First-principles data

ScPS2 (space group C2/c, No. 15) by GGA-PBEsol → formation enthalpy -0.9 eV/atom
V3ReS6Se2 (space group Imm2, No. 44) by r²SCAN+D3(BJ) (remark: doubtful: it includes the strain energy of another functional's geometry) → formation enthalpy -0.9 eV/atom